- Ge5 O6 (P21/c, no. 14): rev-vdW-DF2 electron effective mass m* 0.51 m_e